Simulation summary

NbMoAl6 intermetallic [C2/m, No. 12], Ta-on-Nb substitution (Ta_Nb), site fraction 1/4; hybrid DFT (HSE06); density of electronic states g(E) within roughly 0.4 eV on either side of the Fermi level 0.146 states/eV per atom; spin polarisation near the Fermi level 13.23 %; net spin magnetisation per cell 2.727 Bohr magnetons; maximum spin magnetic moment on a single atom 0.594 Bohr magnetons
barium niobium sulfide Ba3Nb2S7 [I4/mmm, No. 139]; optB88-vdW; density of electronic states g(E) within roughly 0.4 eV on either side of the Fermi level 0.280 states/eV per atom
europium platinum silicide EuPt2Si2 [C2/m, No. 12]; DFT-PBEsol; density of electronic states g(E) within roughly 0.4 eV on either side of the Fermi level 1.498 states/eV per atom; maximum spin magnetic moment on a single atom 6.647 Bohr magnetons
Ca6MoO8 [I4/mmm], Cu substituting for Ca, 1 in 12; DFT (r2SCAN); density of electronic states g(E) within roughly 0.4 eV on either side of the Fermi level 0.187 states/eV per atom; spin polarisation near the Fermi level 95.36 %; net spin magnetisation per cell 3 Bohr magnetons; maximum spin magnetic moment on a single atom 1.506 Bohr magnetons
strontium titanium palladium arsenide Sr2TiPd3As4 [P-4m2, No. 115], neutral Ti-on-Pd antisite defect (Ti_Pd) (5-fold site), 40 atoms per supercell; hybrid DFT (HSE06); density of electronic states g(E) within roughly 0.4 eV on either side of the Fermi level 0.367 states/eV per atom
Ba2AuIn3Al4 intermetallic [P-4m2, No. 115], neutral In-on-Al antisite defect (In_Al) (site 2 of 3), 30 atoms per supercell; DFT-PBEsol; density of electronic states g(E) within roughly 0.4 eV on either side of the Fermi level 0.366 states/eV per atom
calcium ruthenium iron silicide CaRuFeSi2 [I-4m2, No. 119], Ni-on-Fe substitution (Ni_Fe), site fraction 1/5; r2SCAN+rVV10; density of electronic states g(E) within roughly 0.4 eV on either side of the Fermi level 0.454 states/eV per atom; spin polarisation near the Fermi level -20.56 %; net spin magnetisation per cell 8.384 Bohr magnetons; maximum spin magnetic moment on a single atom 2.322 Bohr magnetons
V4SnC2Se [P-6m2], P substituting for C, 1 in 8; DFT-PBEsol; density of electronic states g(E) within roughly 0.4 eV on either side of the Fermi level 0.736 states/eV per atom
Mg8LaZn4 intermetallic [I4/mmm, No. 139], neutral Zn-on-La antisite defect (Zn_La), 52 atoms per supercell; r2SCAN+SOC; density of electronic states g(E) within roughly 0.4 eV on either side of the Fermi level 0.356 states/eV per atom
Hf3GaN2 [P63/mmc], Si substituting for Ga, 12.5% Si; DFT-PBEsol; density of electronic states g(E) within roughly 0.4 eV on either side of the Fermi level 0.347 states/eV per atom
Ba4In2O [P21/m], neutral O vacancy, 28-atom cell; DFT-PBEsol; density of electronic states g(E) within roughly 0.4 eV on either side of the Fermi level 0.876 states/eV per atom
Ir3RhIn4 intermetallic [I4/mmm, No. 139]; hybrid DFT (HSE06); density of electronic states g(E) within roughly 0.4 eV on either side of the Fermi level 0.358 states/eV per atom
Ag2Zn8Ga intermetallic [C2/m, No. 12]; HSE12; density of electronic states g(E) within roughly 0.4 eV on either side of the Fermi level 0.232 states/eV per atom
Co3PtCu5 intermetallic [Fmm2, No. 42]; DFT-PBEsol; density of electronic states g(E) within roughly 0.4 eV on either side of the Fermi level 0.851 states/eV per atom; spin polarisation near the Fermi level -61.83 %; maximum spin magnetic moment on a single atom 1.648 Bohr magnetons; energy relative to the composition-weighted average of Co4Cu5 and Pt4Cu5 in their I4/mmm forms -17.50 meV atom⁻¹
Pd4Ca2PAs3 [P-4m2, No. 115], neutral B in an interstitial position (B_i), 40 atoms per supercell; HSE12; density of electronic states g(E) within roughly 0.4 eV on either side of the Fermi level 0.279 states/eV per atom
Zr4NbGa3 intermetallic [I4/mcm, No. 140]; hybrid DFT (HSE06); density of electronic states g(E) within roughly 0.4 eV on either side of the Fermi level 0.760 states/eV per atom